Calculated properties

Task: estimate the r²SCAN result for an O atom (bonded to 3 In; 3.13 Å from the defect) at an O vacancy holding one H (charge -1; as H on metal; the missing O was bonded to 2 In, 1 Ga and 1 Zn; nearest metals Ga at 2.1 Å, In at 2.1 Å, Zn at 2.4 Å, In at 2.5 Å and In at 3.6 Å) in amorphous In-Ga-Zn oxide (In:Ga:Zn = 3:2:1) (remark: not checked against measurements; a learned potential made the glass; metals trap two of the electrons, and in HSE06 such forms are almost never as stable as charge +1; includes a lasting rearrangement of the glass; without the cell's charged background, about 0.2 eV higher per unit of positive charge; with the core hole its sign may differ).
Answer: initial-state O 1s core-level binding energy shift relative to the O average in the defect-free film -0.74 eV and initial-state ΔBE(O 1s) vs. the same atom without the defect -0.22 eV